| compound | symmetry | theory | average V Bader charge [e] | average Mo Bader charge [e] | average Cr Bader charge [e] |
|---|---|---|---|---|---|
| VMoCr2 | F-43m | r²SCAN | 0.58 | -0.66 | 0.04 |